First-principles data

interstitially incorporated N close to where the SiO2 film meets the Si(001) substrate in model 2, 1.3 Å into the Si from interface 1, bonded to 3 Si at charge +1, bonded to 3 Si at charge -1; hybrid DFT (HSE06) (remark: one site in one model; includes a wider rearrangement of the stack; the defect moves or rebonds away from this site; this method missed its lab check; includes rebonding); 1D configuration coordinate offset ΔQ, charge states +1/-1 18.2 amu^½ Å
bare β-Si3N4(10-10), Cl atom (in ClH2Si; bonded to Si) of reacted SiH2Cl2 (split into ClH2Si (on N) and Cl (on Si)), coverage 0.76 per nm²; r2SCAN+rVV10 (remark: other products may be lower); internuclear distance of the chlorine-silicon bond 2.07 Å; perpendicular height above the outermost heavy atom of the adsorbate-free substrate 2.6 Å
monoclinic Ga2O3, rhenium incorporated on the gallium sublattice (ReGa), charge +1, spin 3/2, on the Ga site with 6 O at a mean 2.00 Å, about Cs symmetry, nucleus: Ga with 6 O at 1.91 to 2.13 Å, 3.11 Å from the atom with the most spin, mean of 2 alike; hybrid DFT (HSE06); ⁶⁹Ga quadrupole coupling constant 10.7 MHz; quadrupolar asymmetry parameter η_Q 0.34; spin density integrated over the atom's Voronoi cell 0.010 electrons; atomic s spin population ρ_s (PAW sphere) 0.008 electrons; p-orbital spin population in the atom's PAW sphere 0.004 electrons; d-orbital spin population in the atom's PAW sphere 0.001 electrons
P21/c HfO2 with 3.12% of the cations replaced by Sc and 3.12% by V, stress-free, one quasi-random Hf30ScVO64 cell; DFT (LDA) (remark: not checked against measurements); energy difference from the polar Pca2_1 phase, E − E(Pca2_1) -50.3 meV per formula unit
reaction Ta(NH2)(Cp)* → TaCp(NH)* + H* on N-terminated ε-TaN(10-11); r2SCAN+rVV10//rev-vdW-DF2 (remark: this method puts whole depositions too far uphill); Δ_rE for separately adsorbed species -1.10 eV
amorphous Ga-Zn oxide (Ga:Zn = 1:2), Zn atom (bonded to 4 O; 3.78 Å from the defect) at an O vacancy (charge 0; the missing O was bonded to 2 Ga and 2 Zn; nearest metals Ga at 1.5 Å, Zn at 1.5 Å, Ga at 1.9 Å, Zn at 2.9 Å and Ga at 3.5 Å); LAK on r2SCAN geometries (remark: such values missed their lab check; a learned potential made the glass); C_Q(⁶⁷Zn) 32.8 MHz
α-quartz GeO2 [P3_121], platinum incorporated on the germanium sublattice (PtGe); r2SCAN with HSE06 band edges (remark: spin-orbit coupling matters here, and is left out; less sure for a partly filled d or f shell; the host's gap may be too narrow); (+2/+1) thermodynamic transition level above the valence band edge 1.08 eV; (+2/+1) thermodynamic transition level below the conduction band edge 4.40 eV; (+1/0) thermodynamic transition level above the valence band edge 2.06 eV; (+1/0) thermodynamic transition level below the conduction band edge 3.43 eV; (0/−1) thermodynamic transition level above the valence band edge 3.66 eV; (0/−1) thermodynamic transition level below the conduction band edge 1.83 eV
added carbon atom in amorphous Ta4N5, in one cell, at the highest saddle of the easiest endless path, with nearby atoms N 1.45, Ta 2.09, Ta 2.22, Ta 2.25, Ta 2.33 Å away, without zero-point energy; PBEsol on rescaled r2SCAN geometries (remark: not checked against measurements; a most stable site has a host atom moved to another place, and a lower one may have been missed; for H in metallic glasses such barriers are mostly above the measured ones; a learned potential made the glass); diffusion barrier 4.33 eV
Ta4N5 [I4/m], calcium interstitial defect (Ca_{i}); RPBE on r2SCAN geometries (remark: not checked against measurements); E_sol(Ca) vs. bulk Ca 0.73 eV
interstitial H beneath the TiN(100) surface, 1.4 H atoms/nm², most stable site up to 2.15 Å deep; r2SCAN+rVV10 on rescaled rev-vdW-DF2 geometries (remark: the same calculation in rev-vdW-DF2 missed its lab check on pure metals; reference state: run without spin, though it may be magnetic); E − E(H on surface) 2.00 eV
bare ruthenium (0001) substrate, band of the rock of CH3 bonded to N (mixed with the antisymmetric N-C stretch of CH3 bonded to N; the 3rd highest in wavenumber of 3 such; 6 modes per cell) at the reacting site after the step Ti(NMe2)4 → Ti(NMe2)3* + NMe2*, 1.0 nm² cell; rev-vdW-DF2 (remark: not checked against measurements; the product may have lower forms); IR intensity per cell with the field normal to the surface 0.8 km/mol
Ge3N4 [P6_3/m], β-Si3N4-type structure, in tension along [10-10], other stresses relaxed; DFT (r2SCAN); stiffness of the softest long-wavelength acoustic mode at a tensile strain of 20% 29.5 GPa
reaction SiH3CH3* → CH3* + SiH3* on Ni-terminated δ-Ni2Si(100) (axes b < a < c) precovered with 2.9 PF3 per nm², 1.05 nm² cell; RPBE//rev-vdW-DF2 (remark: the barrier may be too high, as the path starts above the reactants' lowest state; the layer rearranges into a higher form than its reference, and a lower one may exist); apparent activation energy relative to the gas-phase reactant 0.77 eV
Sn substituting for Si at the (113) twin boundary in C54 TiSi2, 2.79 solute atoms per nm², with a the shortest axis and c the longest; DFT (r2SCAN); nearest-neighbor Sn-Si distance (shortest) 2.72 Å; nearest-neighbor Sn-Ti distance (shortest) 2.80 Å; QTAIM (Bader) atomic charge of the Sn solute -0.10 e; additional expansion perpendicular to the boundary plane vs. the clean boundary 0.12 Å
solid Zn(tmeda)(C4H9)2 (C4H9 has SMILES C[CH-]CC), molecular crystal, space group C2/c, 2 formula units per primitive cell; rev-vdW-DF2 (remark: this method missed its lab check on differences between like compounds; this functional's sublimation energies depend on the pseudopotentials); magnitude of the static lattice energy (vibrations neglected) 121.2 kJ mol⁻¹; enthalpy of sublimation at 298 K, estimated as the static sublimation energy minus 2RT 116.3 kJ mol⁻¹; ΔE (crystal → unrelaxed gas-phase molecules) 125.7 kJ mol⁻¹; monomer relaxation energy E(optimized) − E(crystal geometry) -4.5 kJ mol⁻¹
5-layer stack of InSe in AbbA BccB CaaC BccB CaaC stacking, sites lettered from the bottom, anions in capitals; rev-vdW-DF2 (remark: not checked against measurements; sensitive to the choice of valence shells); vertical distance between the adjacent surface atomic planes of layers 1 and 2, counted from the bottom 3.010 Å; vertical distance between the adjacent surface atomic planes of layers 2 and 3, counted from the bottom 3.004 Å; vertical distance between the adjacent surface atomic planes of layers 3 and 4, counted from the bottom 3.004 Å; vertical distance between the adjacent surface atomic planes of layers 4 and 5, counted from the bottom 3.010 Å